Within r2SCAN, VNiAs (space group P-62m) is found to have an EFG Vzz (V) of -2.28 ×10²¹ V/m², a ηQ(V) of 0.20, an unsigned quadrupole coupling constant (QCC) of V of 2.87 MHz, a highest pure quadrupole resonance frequency of vanadium of 0.611 MHz, an EFG Vzz (Ni) of 1.19 ×10²¹ V/m² and a ηQ(Ni) of 0.24.
Within r2SCAN+U, Pb2Cu7(AsO4)6 (space group #2) is found to have an EFG Vzz (Pb) of -6.15 ×10²¹ V/m² and a ηQ(Pb) of 0.06.